DFT results

Calculations on Zn6S3Se2Te (R3m) with r2SCAN yield a calculated E_gap of 0.78 eV.
Calculations on trigonal BaCaAg2As2 (P-3m1) ((11-20)-plane biaxial strain: -2%) with r2SCAN yield a calculated E_gap of 0.17 eV.
With WC, we obtain for orthorhombic ordered Ge0.5Si2.5C (Amm2) a calculated E_gap of 0.00 eV.
With r2SCAN+D4, we obtain for orthorhombic SO2 (Aea2) (P = 3 GPa) a calculated E_gap of 2.42 eV.
With B1WC, we obtain for tetragonal ordered Mg0.6Zn0.4Te (I-4m2) (fixed Cd3Zn2Te5 cell) a calculated E_gap of 2.39 eV.
With PBEsol, we obtain for tetragonal Ag2AlBS4 (I-4) ((001)-plane biaxial strain: +1.5%) a calculated E_gap of 1.97 eV.
With LDA, we obtain for spinel MgIn2Se4 a calculated E_gap of 0.59 eV.
Calculations on cubic TiNbF6 (Fm-3m) with TPSS yield a calculated E_gap of 0.00 eV.
With N12-SX, we obtain for trigonal Be2ZnAs2 (P3m1) a calculated E_gap of 0.00 eV.
In the lab, SiSe2 (phase not stated) shows a band gap of 2.4 eV. Calculations on hexagonal SiSe2 (P6_3mc) with HSE06 yield a calculated E_gap of 0.93 eV.
Calculations on orthorhombic CuInSb (Fmmm) with HSE06 yield a calculated E_gap of 0.00 eV.
With HSE06, we obtain for cubic Ba2GaSbO6 (Fm-3m) a calculated E_gap of 2.09 eV.